First-principles data

- In-doped rocksalt Al0.75Sc0.25N with 4.17% of the cation sites substituted, stress-free, one quasi-random Al34Sc12In2N48 cell: HSE06 on r2SCAN+rVV10 geometries (remark: this method missed its lab check) calculated band gap (counting any defect levels) 3.09 eV
- *MoOCl3 → *MoOCl2 + *Cl over Mo(110): optB88-vdW//rev-vdW-DF2 (remark: this method puts whole depositions too far uphill) reaction energy (each species adsorbed separately) -0.40 eV
- clean (-111)-oriented monoclinic HfO2 surface, F atom (in F5W; bonded to W; F-W 1.86 Å; one of 2 alike) of reacted WF6 (split into F5W (on Hf and O) and F (on Hf)), coverage 0.76 per nm²: r2SCAN ΔSCF on r2SCAN+rVV10 geometries (remark: not checked against measurements; other products may be lower) core-level F 1s binding-energy shift (relative to F bonded to W in gaseous WF6) -3.78 eV, initial-state part of the F 1s shift (relative to F bonded to W in gaseous WF6) -2.42 eV, final-state (screening) part of the F 1s shift (relative to F bonded to W in gaseous WF6) -1.36 eV
- Ge(100)-(2×1) surface made up of H–Ge–Ge–OH dimers with all OH groups on one side of the row, cell's unreacted O-H bonds (1, held in place) around the step O-H* + Hf(NEtMe)4 → O-Hf(NEtMe)3* + HNEtMe, 1.3 nm² cell: PBEsol Born charges (remark: not checked against measurements; rough, from few k-points) summed infrared intensity of their stretches (before the step, field normal to the surface) 13 km/mol
- gas-phase dissociative ionization e⁻ + GeH3(OMe) → GeH2(OMe) + H⁺ + 2 e⁻: r2SCAN-D4//ωB97X-D3(BJ) (remark: not checked against measurements) thermochemical threshold energy at 0 K 16.97 eV
- amorphous multicomponent oxide with In, Ga and Zn cations in a mole ratio of 4:1:1, O atom (neighbours Ga at 1.85 Å (which has 4 O), In at 2.15 Å (6 O), In at 2.20 Å (5 O), In at 2.54 Å (6 O)), defect-free, quenched sample 1, 1 eV broadening, energy scale calibrated to ZnO's measured peak: LAK with a full core hole on r2SCAN geometries (remark: not checked against measurements; a learned potential made the glass) peak cross-section of the O K-edge absorption (1st of 2 peaks) 0.83 Mb, peak cross-section of the O K-edge absorption (2nd of 2 peaks) 0.94 Mb
- gaseous HfCl2(OEt), name: dichloro(ethoxo)hafnium: ωB97X-D3(BJ) Hf-Cl distance (center to ligand) 2.353 Å, Hf-O distance 1.886 Å, Cl-Hf-Cl angle 124 degrees, Cl-Hf-O angle 118 degrees
- surface reaction SiH3_ads → SiH2_ads + H_ads on Ti5Si3(0001), Si/Ti termination: r2SCAN+rVV10//rev-vdW-DF2 (remark: not checked against measurements; run without spin, with rev-vdW-DF2's change with spin added; the program warned about an electronic state) reaction energy (each species adsorbed separately) -0.67 eV